Task: estimate the rev-vdW-DF2 result for the reaction Mo((CH3)3CN)2(N(CH3)2)2* → Mo((CH3)3CN)2(CH3NCH2)(N(CH3)2)* + H* on Mo(110) precovered with 1.1 (CH3)3CN per nm² (slab area 1.75 × 10⁻¹⁴ cm² per cell) (remark: this method missed its lab check on clean surfaces' barriers; an adsorbed state may be short-lived).
Answer: activation energy from the adsorbed reactant 0.38 eV

Task: estimate the RPBE//rev-vdW-DF2 result for the reaction N2H4* → 2 NH2* on Ru(0001) precovered with 1.9 (EtCp) per nm² (slab area 1.59 × 10⁻¹⁴ cm² per cell) (remark: the reactant is unbound in this method, so this means little).
Answer: activation energy from the adsorbed reactant 0.30 eV